DFT results

Within r²SCAN, cubic BN (F-43m) with C on 6.25% of the N sites (5.3×10²¹ cm⁻³) (periodic array of neutral dopants, at the undoped r2SCAN lattice, no spin-orbit coupling) (remark: not checked against measurements) is found to have a Fermi level below the valence band edge (undoped host with as many holes in rigid bands) of 0.505 eV and a density of states at the Fermi level (undoped host with as many holes in rigid bands) of 1.6e+22 per eV per cm³. HfS2 (P-3m1) with 5.56% of the S sites occupied by N (1.7×10²¹ cm⁻³) (periodically doped bulk layered solid, neutral dopants, cell held at the pristine r2SCAN+rVV10 size and shape, no spin-orbit interaction) was studied in LAK on r²SCAN+rVV10 geometries (remark: not checked against measurements), where its Fermi level below the valence band edge (undoped host with as many holes in jellium) equals 0.268 eV. GaAlAs2 in the P-4m2 structure with 12.5% Be occupancy of the Al sublattice (1.4×10²¹ cm⁻³) (ordered alloy, neutral dopants in a periodic supercell, undoped r2SCAN lattice parameters, without SOC) was studied in TASK on r²SCAN geometries (remark: not checked against measurements), where its Fermi level below the valence band edge equals 0.294 eV and its Fermi level below the conduction band edge equals 2.222 eV. BAs (space group F-43m) doped with Cd to 1.1×10²¹ cm⁻³ (3.12% substitution of B) (regularly spaced neutral dopants, constrained to the pristine r2SCAN cell, no SO coupling) was studied in TASK on r²SCAN geometries (remark: not checked against measurements), where its Fermi level below the valence band edge (undoped host with as many holes in jellium) equals 0.440 eV. Within r²SCAN, GaAlAs2 in the P-4m2 structure with 12.5% Mg occupancy of the Al sublattice (1.4×10²¹ cm⁻³) (ordered alloy, neutral dopants in a periodic supercell, undoped r2SCAN lattice parameters, without SOC) (remark: not checked against measurements) is found to have a Fermi level below the valence band edge (undoped host with as many holes in rigid bands) of 0.287 eV and a density of states at the Fermi level (undoped host with as many holes in rigid bands) of 7.6e+21 per eV per cm³. C-doped AlP (F-43m, 3.8×10²⁰ cm⁻³, 1.56% of P sites substituted) (regularly spaced neutral dopants, constrained to the pristine r2SCAN cell, no SO coupling) was studied in TASK on r²SCAN geometries (remark: not checked against measurements), where its Fermi level below the valence band edge (undoped host with as many holes in jellium) equals 0.082 eV. Within TASK on r²SCAN+rVV10 geometries, 2H-MoTe2 (P63/mmc) substitutionally doped with niobium to 5.4×10²⁰ cm⁻³ (4.17% of the molybdenum sites) (periodically doped bulk layered solid, neutral dopants, cell held at the pristine r2SCAN+rVV10 size and shape, no spin-orbit interaction) (remark: not checked against measurements) is found to have a Fermi level below the valence band edge (undoped host with as many holes in rigid bands) of 0.131 eV and a density of states at the Fermi level (undoped host with as many holes in rigid bands) of 7.9e+21 per eV per cm³. AlAs (F-43m) with C on 6.25% of the As sites (1.4×10²¹ cm⁻³) (periodic array of neutral dopants, at the undoped r2SCAN lattice, no spin-orbit coupling) was studied in HSE06 on r²SCAN geometries (remark: not checked against measurements), where its Fermi level below the valence band edge (undoped host with as many holes in rigid bands) equals 0.238 eV and its density of states at the Fermi level (undoped host with as many holes in rigid bands) equals 8.6e+21 per eV per cm³. InAlP2 in the P-4m2 structure with 12.5% Be occupancy of the In sublattice (1.4×10²¹ cm⁻³) (ordered alloy, neutral dopants in a periodic supercell, undoped r2SCAN lattice parameters, without SOC) was studied in LAK on r²SCAN geometries (remark: not checked against measurements), where its Fermi level below the valence band edge (undoped host with as many holes in jellium) equals 0.279 eV. N-doped CdTe (F-43m, 9.0×10²⁰ cm⁻³, 6.25% of Te sites substituted) (neutral dopant repeated periodically, cell clamped at the dopant-free r2SCAN+rVV10 lattice, SO coupling ignored) was studied in r²SCAN (remark: not checked against measurements), where its Fermi level below the valence band edge equals 0.173 eV and its Fermi level below the conduction band edge equals 1.030 eV. Within TASK on r²SCAN geometries, C-doped GaSb (F-43m, 2.7×10²⁰ cm⁻³, 1.56% of Sb sites substituted) (neutral dopant repeated periodically, cell clamped at the dopant-free r2SCAN+rVV10 lattice, SO coupling ignored) (remark: not checked against measurements) is found to have a Fermi level below the valence band edge of 0.166 eV and a Fermi level below the conduction band edge of 0.953 eV. γ-InSe (R3m) with As on 6.25% of the Se sites (1.1×10²¹ cm⁻³) (bulk layered crystal, periodic array of neutral dopants, site beside 3 In (in its layer's lower half, along z), at the undoped r2SCAN+rVV10 lattice, site symmetry 3m, no spin-orbit coupling) was studied in TASK on r²SCAN+rVV10 geometries (remark: not checked against measurements; another form is close in energy, and other methods may prefer it), where its Fermi level below the valence band edge equals 0.335 eV and its Fermi level below the conduction band edge equals 1.635 eV. Be-doped AlP (F-43m, 3.8×10²⁰ cm⁻³, 1.56% of Al sites substituted) (regularly spaced neutral dopants, constrained to the pristine r2SCAN cell, no SO coupling) was studied in HSE06 on r²SCAN geometries (remark: not checked against measurements), where its Fermi level below the valence band edge (undoped host with as many holes in rigid bands) equals 0.083 eV and its density of states at the Fermi level (undoped host with as many holes in rigid bands) equals 6.6e+21 per eV per cm³. Within TASK on r²SCAN geometries, C-doped AlP (F-43m, 7.6×10²⁰ cm⁻³, 3.12% of P sites substituted) (regularly spaced neutral dopants, constrained to the pristine r2SCAN cell, no SO coupling) (remark: not checked against measurements) is found to have a Fermi level below the valence band edge (undoped host with as many holes in rigid bands) of 0.132 eV and a density of states at the Fermi level (undoped host with as many holes in rigid bands) of 8.3e+21 per eV per cm³. Within HSE06 on r²SCAN geometries, GaAlAs2 in the P-4m2 structure with 6.25% Si occupancy of the As sublattice (1.4×10²¹ cm⁻³) (ordered alloy, neutral dopants in a periodic supercell, undoped r2SCAN lattice parameters, without SOC) (remark: not checked against measurements) is found to have a Fermi level below the valence band edge (undoped host with as many holes in rigid bands) of 0.292 eV and a density of states at the Fermi level (undoped host with as many holes in rigid bands) of 7.4e+21 per eV per cm³. Within TASK on r²SCAN geometries, Si-doped AlAs (F-43m, 6.8×10²⁰ cm⁻³, 3.12% of As sites substituted) (regularly spaced neutral dopants, constrained to the pristine r2SCAN cell, no SO coupling) (remark: not checked against measurements) is found to have a Fermi level below the valence band edge (undoped host with as many holes in jellium) of 0.145 eV. Within TASK on r²SCAN geometries, ZnTe (space group F-43m) doped with Cu to 1.1×10²¹ cm⁻³ (6.25% substitution of Zn) (neutral dopant repeated periodically, cell clamped at the dopant-free r2SCAN+rVV10 lattice, SO coupling ignored) (remark: not checked against measurements) is found to have a Fermi level below the valence band edge (undoped host with as many holes in rigid bands) of 0.258 eV and a density of states at the Fermi level (undoped host with as many holes in rigid bands) of 6.8e+21 per eV per cm³. zinc-doped Si3Ge (P-4m2) containing 7.5×10²⁰ cm⁻³ of substitutional Zn_Ge (6.25% of that sublattice) (ordered alloy, neutral dopants in a periodic supercell, undoped r2SCAN lattice parameters, without SOC) was studied in TASK on r²SCAN geometries (remark: not checked against measurements), where its Fermi level below the valence band edge (undoped host with as many holes in jellium) equals 0.477 eV. Within HSE06 on r²SCAN geometries, Cd-doped InSb (F-43m, 9.0×10²⁰ cm⁻³, 6.25% of In sites substituted) (neutral dopant repeated periodically, cell clamped at the dopant-free r2SCAN+rVV10 lattice, SO coupling ignored) (remark: not checked against measurements) is found to have a Fermi level below the valence band edge (undoped host with as many holes in jellium) of 0.316 eV. SiGe (space group F-43m) doped with Be to 1.5×10²¹ cm⁻³ (6.25% substitution of Si) (ordered alloy, neutral dopants in a periodic supercell, undoped r2SCAN lattice parameters, without SOC) was studied in HSE06 on r²SCAN geometries (remark: not checked against measurements), where its Fermi level below the valence band edge (undoped host with as many holes in rigid bands) equals 0.672 eV and its density of states at the Fermi level (undoped host with as many holes in rigid bands) equals 7.6e+21 per eV per cm³. Within TASK on r²SCAN geometries, InAlP2 in the P-4m2 structure with 12.5% Zn occupancy of the Al sublattice (1.4×10²¹ cm⁻³) (ordered alloy, neutral dopants in a periodic supercell, undoped r2SCAN lattice parameters, without SOC) (remark: not checked against measurements) is found to have a Fermi level below the valence band edge (undoped host with as many holes in jellium) of 0.303 eV. Within TASK on r²SCAN geometries, GaP (space group F-43m) doped with Mg to 1.5×10²¹ cm⁻³ (6.25% substitution of Ga) (regularly spaced neutral dopants, constrained to the pristine r2SCAN cell, no SO coupling) (remark: not checked against measurements) is found to have a Fermi level below the valence band edge of 0.309 eV and a Fermi level below the conduction band edge of 2.692 eV. Be-doped GaP (F-43m, 3.9×10²⁰ cm⁻³, 1.56% of Ga sites substituted) (regularly spaced neutral dopants, constrained to the pristine r2SCAN cell, no SO coupling) was studied in r²SCAN (remark: not checked against measurements), where its Fermi level below the valence band edge equals 0.136 eV and its Fermi level below the conduction band edge equals 1.983 eV. Within HSE06 on r²SCAN+rVV10 geometries, 2H-WS2 (P63/mmc) substitutionally doped with vanadium to 5.7×10²⁰ cm⁻³ (3.12% of the tungsten sites) (periodically doped bulk layered solid, neutral dopants, cell held at the pristine r2SCAN+rVV10 size and shape, no spin-orbit interaction) (remark: not checked against measurements) is found to have a Fermi level below the valence band edge (undoped host with as many holes in jellium) of 0.395 eV.